Compound	Symmetry	Case	Functional	Decrease in step formation energy per step period upon structural relaxation [meV]	Number of missing neighbors within 2.98 Å per step period, in excess of those of the terraces	Period along the step edge [Å]	Ledge height [Å]
NiAl	Pm-3m, No. 221	surface step running in the [010] direction on the (100) facet with aluminum termination, one-layer step without reconstruction, taken from a (301) vicinal with 8.6 Å terraces, most stable PBEsol edge at the centre of the chemical potential window, lowest coordination at Al (CN 8), 0.5 fewer Al per period along the step than bulk and terraces account for	PBEsol	88	2	2.86	2.86